1. Na2UHfSe4 (P2/m): DFT-r2SCAN calculated bandgap 0.00 eV